| Formula | Case | Functional | Remark | IE from the bulk valence band edge (higher-E_vac face) [eV] | Bulk-based ionization potential (IP) of the surface with lower E_vac [eV] |
|---|---|---|---|---|---|
| a free-standing (112) film of 8 cation layers cut from tetragonal (P42/nmc) Hf0.5Zr0.5O2 | indexed on a 3.6 × 3.6 × 5.2 Å cell, Hf and Zr in alternate planes, with 1 × (O replaced by 2 F) on each face per 37 Å² cell | r2SCAN+rVV10 | the same calculation in HSE06 missed its lab check; it may have no barrier to the lower form; only metastable; the k-mesh can miss a band edge | 9.10 | 8.88 |